Simulation summary

We ran PET-OMat-S (machine-learned potential) on GaTa2C MAX phase (P63/mmc, no. 194) and found that its volume is 14.5 Å³/atom.
We ran r²SCAN on MgGe2O5 (Cmcm) and found that its mean electron effective mass is 0.32 m_e.
We ran PBE on alpha-quartz SiO2(0001) surface (P3221, no. 154) (slab thickness = 9.2 Å) and found that its ionization energy is 8.40 eV. As measured, SiO2 (amorphous) has an ionisation energy of 9.4 eV.
We ran PET-OMAD-S (machine-learned potential) on WNb(100) surface (Cmmm, no. 65) (slab thickness = 9.7 Å) and found that its surface energy is 3.32 J/m2.
When a neutral missing arsenic atom (site 2 of 3) in Ga3In3PAs5 (Pmm2, no. 25) (24-atom simulation cell) is calculated with r²SCAN, the mean outward shift of the defect site's first shell of neighbours is -0.109 Å and the largest shift of a host atom is 0.552 Å.
We ran PBEsol on tetragonal rutile VO2(001) surface (slab thickness = 7.0 Å) and found that its work function is 4.70 eV. In experiments on VO2 (P21/c), the work function is 4.81 eV.
We ran MACE-MPA-0 (machine-learned potential) on pyrochlore Hf2La2O7 and found that its volume is 14.3 Å³/atom.
We ran LDA on IrPd2Ni3Si3 (Amm2) (remark: doubtful: it includes the strain energy of another functional's geometry) and found that its formation energy is -0.63 eV/atom.
When the (001) facet of lautite (CuAsS) (Pnma, no. 62) (slab thickness = 8.1 Å) is calculated with PBE, the density of states within about 0.2 eV of the Fermi level is 0.529 states/eV per atom.
When NiVSi (F-43m, no. 216) is calculated with PET-OMat-S (machine-learned potential), the volume is 13.6 Å³/atom.
When an ultrathin sheet of AlGaO3 (R3m, no. 160) (3 monolayers) is calculated with rev-vdW-DF2, the mean distance to the nearest neighbour is 1.842 Å, the height between the outermost atoms is 18.12 Å and the mean spacing of the layers is 6.856 Å.
When a neutral Se vacancy (next to 3 W) in NbWSe4 (P-6m2) (24-atom cell) is calculated with LDA (remark: doubtful), the density of states within about 0.4 eV of the Fermi level is 0.490 states/eV per atom.
When Ni3Pt(100) surface (C2/m, no. 12) (slab thickness = 8.5 Å) is calculated with PBE, the density of states within about 0.2 eV of the Fermi level is 1.656 states/eV per atom, the spin polarisation near the Fermi level is -76.20 % and the largest spin moment on one atom is 0.806 μB.
We ran optB88-vdW on an ultrathin sheet of SnTiS4 (C2/m, no. 12) (1-layer slab) and found that its cleavage energy is 0.39 J/m2.
When Ga4AlAs3PSb (Cm) is calculated with PBEsol, the mean distance from As to its 4 nearest neighbours is 2.459 Å and the mean distance from P to its 4 nearest neighbours is 2.389 Å.
We ran PBE on a germanium-for-boron substitution in Al2GaBAs4 (Pm, no. 6) (substitution level 1/4) and found that its lattice constant a is 6.442 Å, its lattice constant b is 3.956 Å, its lattice constant c is 6.817 Å, its mean distance from the doped site to its 4 nearest neighbours is 2.581 Å and its change in volume per atom is 3.425 %.
When an ultrathin sheet of 1T-SnSe2 (P-3m1, no. 164) (3 monolayers) is calculated with PBE+D3, the ionization energy is 6.04 eV.
We ran r2SCAN+rVV10 on a neutral tin interstitial in SnMgO2 (Pm, no. 6) (24-atom simulation cell, with respect to the elemental phases) (remark: doubtful: it includes the strain energy of another functional's geometry) and found that its formation energy is 1.64 eV.
We ran optB88-vdW on a sheet of 2H-WTe2 (P63/mmc) (4 layers) and found that its electron affinity is 3.96 eV.
When a neutral In vacancy in CuPt-ordered InGaAs2 (R3m) (28-atom cell, from the pure elements) is calculated with r2SCAN+D3(BJ)-ATM, the formation energy is 3.45 eV.
We ran PBE on Ag2Na3Cl5 (R-3m, no. 166) and found that its lattice constant a is 4.031 Å, its lattice constant c is 48.24 Å, its density is 3.389 g/cm³, its mean distance to the nearest neighbour is 2.822 Å and its shortest distance between two atoms is 2.810 Å.
When CuCo(11-20) surface (P-6m2, no. 187) (slab thickness = 6.1 Å) is calculated with PBEsol, the net magnetic moment is 0.86 μB/atom.
When an ultrathin sheet of BiSb3Se2Te4 (Cm, no. 8) (1-layer slab) is calculated with LDA, the electron affinity is 4.62 eV.
We ran HSE06 on a tantalum-for-tin substitution in SnSSe (P-3m1, no. 164) (-0.8% biaxial strain in the (0001) plane (indexed on the ordered cell), 25% Ta doping) (remark: doubtful) and found that its net spin moment of the cell is 0.375 μB and its largest spin moment on one atom is 0.241 μB.
We ran PBEsol on an indium-for-tin substitution (site 4 of 5) in Sn5Si (P-3m1, no. 164) (substitution level 1/30) and found that its lattice constant a is 4.505 Å, its lattice constant c is 21.93 Å, its mean distance from the doped site to its 4 nearest neighbours is 2.712 Å and its change in volume per atom is -0.140 %.
We ran HSEsol on N substituting for O (site 4 of 4) in BaSrTi2O6 (Amm2) (16.7% N) and found that its theoretical widest gap near the Fermi level is 0.444 eV, its theoretical gap between filled and empty levels is 0.000 eV, its net spin moment of the cell is 1 μB and its largest spin moment on one atom is 0.567 μB. Measurements on Ba0.5Sr0.5TiO3 (alloy, Pm-3m) find an optical gap of 3.96 eV (film).
When Cs2Au2I3Br3 (Fmm2) is calculated with PBE (remark: doubtful), the mean distance from Br to its nearest neighbour is 2.497 Å and the mean distance from I to its nearest neighbour is 2.713 Å.
When alpha-Ga(010) surface (slab thickness = 11.5 Å) is calculated with r2SCAN+D3(BJ) (remark: doubtful: it includes the strain energy of another functional's geometry), the surface energy is 1.29 J/m2. When Ga (Cmce) is measured, the mean surface energy is 0.77 J/m² (293 K).
When Si substituting for Ga (next to 4 N) in GaAlNP (P3m1) (1 in 8) is calculated with PBEsol, the theoretical gap between filled and empty levels is 0.000 eV.
When GeSi2N4 (Pm, no. 6) is calculated with SevenNet-l3i5+D3(BJ) (machine-learned potential), the formation energy is -0.88 eV/atom.
We ran PBEsol on CsICl2(11-20) surface (R-3m, no. 166) (slab thickness = 15.0 Å) and found that its theoretical band gap is 2.06 eV.
When 2H-MnBaO3 (P63/mmc, no. 194) is calculated with PBEsol (remark: not the ground state), the formation energy is -2.35 eV/atom.